HSE12 gives InTi2C (R3m) a density of states within about 0.2 eV of the Fermi level of 0.195 states/eV per atom and a mean Fermi velocity of 6.623 10⁵ m/s.

DFT-PBEsol gives orthorhombic Ti4Pt4Sn3Si (Pmm2) (remark: doubtful) a hole mass (harmonic mean over directions) of 0.801 m_e.